Crystal; Symmetry; Theory; Absorption of a small sphere in water (400 to 700 nm) [μm²/μm³]; Absorption of a small sphere in water (700 to 1350 nm) [μm²/μm³]
InZrSe₂; P-3m1, no. 164; r²SCAN+rVV10; 16; 11
Ca₃MgCu₂; C2/m, no. 12; DFT-r2SCAN; 48; 5.3
Th3Si2; P4/mbm; DFT-r2SCAN; 15; 3.6
Ta₅W₆Mo; Immm, no. 71; DFT-r2SCAN; 13; 4.4
Cu2GaS3; Imm2; DFT-r2SCAN; 3.2; 25
NiRhO₂; R-3m, no. 166; r²SCAN+U; 40; 4.6
Ti₄Nb₂In₂C; I4/mmm, no. 139; DFT-r2SCAN; 12; 4.2
Sc₂ZrPd₄Si₄; Immm, no. 71; DFT-r2SCAN; 14; 4.9
NiPdAu₂; P4/mmm, no. 123; DFT-r2SCAN; 19; 3.7
Nb2NiIr5; Amm2; DFT-r2SCAN; 6.3; 3.4
Sr₃Zn₄Al₂; C2/m, no. 12; DFT-r2SCAN; 25; 4.9
W5RhIr4; P4/mmm; DFT-r2SCAN; 8.6; 4.4